First-principles data

According to mBEEF, the (11-20) face of KN3 (potassium azide) [R-3m] (10.3 Å thick film) (remark: doubtful: it includes the strain energy of another functional's geometry) has a surface energy of 0.21 J/m².